{"compound": "Ag16Ga8Al8OSe31", "space_group": "P1", "method": "r2SCAN meta-GGA", "E_f [eV per atom]": -0.66}
{"compound": "AgCdAlTe3", "space_group": "Cc", "method": "r2SCAN meta-GGA", "E_f [eV per atom]": -0.47}
{"compound": "Y27GeN26", "space_group": "Fm-3m", "method": "r2SCANh", "E_f [eV per atom]": -1.85}
{"compound": "V6Cr3Mn", "space_group": "P21/m", "method": "r2SCAN meta-GGA", "E_f [eV per atom]": -0.02}
{"compound": "Ru4Ir3", "space_group": "P63/m", "method": "r2SCAN meta-GGA", "E_f [eV per atom]": -0.04}
{"compound": "Zn35MoO36", "space_group": "Cm", "method": "r2SCAN meta-GGA", "E_f [eV per atom]": -1.59}
{"compound": "TlPdF6", "space_group": "P-1", "method": "r2SCAN+rVV10", "E_f [eV per atom]": -1.73}
{"compound": "Sc7Ga2Te2", "space_group": "Imm2", "method": "r2SCAN meta-GGA", "E_f [eV per atom]": -0.80}